Simulation summary

[r2SCAN] Ge in Fd-3m, ordered alloy with P on 1 of 16 Ge sites, neutral Ge15P cell of symmetry F-43m (remark: good to about 1 Å³): volume change per P atom (from the pure host) = -0.4 Å³